ScTlGeCl₆ (11-20) (space group P312, no. 149), 13.4 Å film by PBEsol → valence band maximum below the vacuum level 6.62 eV
InPd4Sb3 (space group Imm2), (010) surface, 16.8 Å film by r²SCAN+SOC → density of states N(E) averaged over approximately EF ± 0.2 eV 0.539 states/eV per atom